Simulation summary

PBEsol+DMFT run on cubic cesium manganese trichloride, substitutional Sr impurity at the Mn site, site fraction 1/8 finished: largest screened d-shell local moment in the paramagnetic phase = 4.871 Bohr magnetons, highest instantaneous on-site magnetic moment of the d electrons = 4.884 Bohr magnetons
PET-OMAD-S (machine-learned potential) run on BiInMg2 in Pmmn (remark: without LO-TO splitting) finished: top zone-centre optical mode = 181 1/cm
GGA-PBEsol run on Sb4Te3 in R-3m, Cr substituting for Sb (3-fold site), 1 in 16 (remark: doubtful: the moment doesn't fit the electron count, so bands are partly filled on this k-mesh) finished: net magnetic moment of the simulation cell (spin only) = 3.368 Bohr magnetons, maximum local spin moment = 3.304 Bohr magnetons
GW (G0W0 from r2SCAN) run on CaAl2O4 in P21/m finished: calculated largest energy gap near the Fermi level = 7.714 eV, calculated energy of the lowest unoccupied state relative to the highest occupied state = 7.714 eV
r²SCAN run on V2TiZrN4 in R-3m, substitutional P impurity at the N site (next to 3 Ti and 3 Zr), x_P = 12.5% finished: cell parameter a = 3.066 Å, unit-cell parameter c = 61.04 Å, average bond length at the dopant site (6 nearest neighbors) = 2.574 Å, ΔV/V (per-atom volumes) = 7.036 %
LDA run on Heusler InNi2Mg, substitutional Pb impurity at the Mg site, site fraction 1/8 finished: mean density of states in a window of roughly ±0.4 eV centred on E_F = 0.593 states/eV per atom
HSEsol run on Mo8WNb3 in Immm, (001) facet, 14.2-Å-thick slab finished: vacuum work function = 4.18 eV
GGA-PBEsol run on Al5Pt4Rh in P4/m, neutral N at an interstitial site, relative to the pure elements, supercell of 30 atoms finished: defect formation energy = 1.06 eV
r²SCAN run on BiLaO2Se in P21/m, (010) facet, 8.1-Å-thick slab finished: ionisation energy = 4.39 eV
BEEF-vdW run on Ir6MnTi5 in Immm, neutral Ir vacancy (13-fold site), relative to the pure elements, supercell of 24 atoms (remark: doubtful: it includes the strain energy of another functional's geometry) finished: defect formation energy = 2.20 eV
r²SCAN run on FeV4Ge3 in I4/mcm, (100) facet, 9.4-Å-thick slab (remark: doubtful) finished: mean nearest-neighbour distance = 2.485 Å, film thickness t from the outermost nuclear positions = 8.877 Å, minimum distance between any two atoms = 2.387 Å
HSE06 run on CuAg4 in P4/nmm finished: mean density of states in a window of roughly ±0.2 eV centred on E_F = 0.240 states/eV per atom